{"compound": "NaLiZrSe₃", "space_group": "C2/m", "system": "-1.6% biaxial strain parallel to (001)", "method": "DFT-HSE06", "d_max from Se to its first coordination shell [Å]": 2.930, "lattice strain Δd/d_0 of the (001) planes [%]": 0.976}
{"compound": "Ca₆S₅Se", "space_group": "C2/m", "system": "at 2 GPa", "method": "DFT-r2SCAN", "d_max from Se to its first coordination shell [Å]": 2.885, "relative volume change [%]": -3.075}